Calculated properties

r2SCAN+rVV10 gives a (0001) slab of iron sesquioxide (R-3c, #167) (4.4 Å film) a density of states within about 0.2 eV of the Fermi energy of 0.796 states/eV per atom, a spin polarisation near the Fermi level of -19.36 % and a highest spin magnetic moment among all atomic sites of 3.522 μB.
PBEsol gives a (110) slab of body-centered cubic elemental tantalum (13.9 Å film) a density of states within about 0.2 eV of the Fermi energy of 1.278 states/eV per atom.
r2SCAN predicts that a (100) slab of Mo-Re compound Mo2Re (Fmmm, #69) (4.7 Å film) has a density of states within about 0.2 eV of the Fermi energy of 1.221 states/eV per atom.
PBEsol predicts that a (0001)-oriented film of gallium monophosphide (about 13 Å thick, with In for the outermost Ga) has a density of states within about 0.2 eV of the Fermi energy of 0.546 states/eV per atom.
PBE gives a (001) slab of Hf-Zr-Mo-Pb compound Hf2ZrMoPb2 (Immm, #71) (15.1 Å film) a density of states within about 0.2 eV of the Fermi energy of 0.568 states/eV per atom.
RPBE gives a (100) slab of beta-Bi2Pd (5.0 Å film) a density of states within about 0.2 eV of the Fermi energy of 0.563 states/eV per atom.
PBE predicts that the (010) surface of NiAgAl2 (C2/m) (8.5 Å film) has a density of states within about 0.2 eV of the Fermi energy of 0.548 states/eV per atom.
PBEsol gives the (010) surface of CrMnAs2 (Pmc21) (18.2 Å film) a density of states within about 0.2 eV of the Fermi energy of 0.645 states/eV per atom and a spin polarisation near the Fermi level of -6.53 %.
LDA predicts that the Ir-Pt-Al compound IrPtAl3 (P3m1, #156) has a density of states within about 0.2 eV of the Fermi energy of 0.346 states/eV per atom.
PBEsol+D3(BJ) predicts that the (0001) surface of Au2Ag (P-3m1) (21.1 Å film) has a density of states within about 0.2 eV of the Fermi energy of 0.280 states/eV per atom.
rVV10 gives a free-standing 2D crystal of Td-tungsten(IV) telluride (2 layers) a density of states within about 0.2 eV of the Fermi energy of 0.193 states/eV per atom.
PBEsol gives a (001) slab of ordered Sn0.75Ge0.25 (C2/c, #15) (6.0 Å film) (remark: doubtful) a density of states within about 0.2 eV of the Fermi energy of 0.477 states/eV per atom.
r2SCAN+SOC predicts that a (11-20) slab of Li-Ag-Pb-Bi compound Li4Ag2PbBi (R3m, #160) (11.8 Å film) (remark: doubtful) has a density of states within about 0.2 eV of the Fermi energy of 0.241 states/eV per atom.
RPBE predicts that GeSiTi (F222, #22) has a density of states within about 0.2 eV of the Fermi energy of 0.372 states/eV per atom.
PBE predicts that the (11-20) surface of ZrWN2 (P-6m2) (3.7 Å film) has a density of states within about 0.2 eV of the Fermi energy of 0.495 states/eV per atom.
rSCAN predicts that a (111) film of NiSi2 (about 12 Å thick) has a density of states within about 0.2 eV of the Fermi energy of 0.275 states/eV per atom.